First-principles data

HSE06 hybrid DFT gives OsAgCl6 [P4_2/m] a calculated min. direct gap of 1.68 eV.